First-principles data

In2GeSiO7 in Cm, neutral In interstitial, 33-atom cell, from the pure elements / PBE (remark: doubtful: it includes the strain energy of another functional's geometry) / defect formation energy 3.94 eV
Ge2Si in Pmn21, neutral Ge vacancy (next to 4 Si), 24-atom cell, Ge-rich / PET-OMat-S (machine-learned potential) / defect formation energy 2.62 eV
AlGaN2 in Pmc21, neutral Al vacancy, 32-atom cell, from the pure elements / PBE (remark: doubtful: it includes the strain energy of another functional's geometry) / defect formation energy 9.10 eV
NiAs-type PtSn in P63/mmc, neutral Pt vacancy, 32-atom cell, Sn-rich / PBEsol / defect formation energy 0.21 eV
Laves phase CsBi2 in Fd-3m, neutral Cs vacancy, 24-atom cell, Cs-rich / r2SCAN (remark: doubtful) / defect formation energy 1.99 eV
zincite (zinc monoxide), neutral Zn vacancy, 36-atom cell, Zn-rich / PET-OMat-S (machine-learned potential) / defect formation energy 5.27 eV
BP in Imm2, neutral Li interstitial, under -1.2% of biaxial strain in the (110) plane, 32-atom cell, B-rich / PW91 (remark: doubtful: it includes the strain energy of another functional's geometry) / defect formation energy 2.27 eV
Cu3PSe4 (copper selenophosphate) in Pmn21, neutral Se vacancy (site 3 of 3), 32-atom cell, from the pure elements / PBEsol / defect formation energy 1.56 eV